First-principles data

Q: What does r2SCAN+rVV10 give for HfCl4 adsorbed on a full inhibitor layer of butylphosphonic acid (bound by BuPO3H2 → PC4H10O3* + ½ H2; 5.4 per nm²) on Cu (111), bare (1.48 nm² cell)?
A: The shortest hafnium–hydrogen distance, from the molecule to an inhibitor is 2.98 Å, the height of the precursor's Hf relative to the undisturbed layer's topmost non-H atom is 3.2 Å and the Q_Bader(adsorbate) is 0.00 e.

Task: estimate the r2SCAN+rVV10 result for HfCl4 adsorbed on a full inhibitor layer of ethanol (bound by EtOH → C2H5O* + ½ H2; 6.7 per nm²), less one molecule per cell, on W (110), bare (1.48 nm² cell) (remark: it binds more strongly between the inhibitors; the reference layer relaxed to a lower form).
Answer: shortest hafnium–hydrogen distance, from the molecule to an inhibitor 2.86 Å, height of the precursor's Hf relative to the undisturbed layer's topmost non-H atom 2.8 Å and Q_Bader(adsorbate) -0.05 e

Task: estimate the r2SCAN+rVV10 result for tetrakis(dimethylamido)hafnium adsorbed on a full inhibitor layer of aniline (bound by aniline + OH* → C6H6N* + H2O; 4.3 per nm²), less one molecule per cell, on a-InGaZnO₄ with a surface OH coverage of 6.9 per nm² (1.16 nm² cell) (remark: one patch of a glass that a learned potential made; the slab has a lower form).
Answer: shortest hafnium–hydrogen distance, from the molecule to an inhibitor 3.13 Å, height of the precursor's Hf relative to the undisturbed layer's topmost non-H atom 1.8 Å and Q_Bader(adsorbate) 0.02 e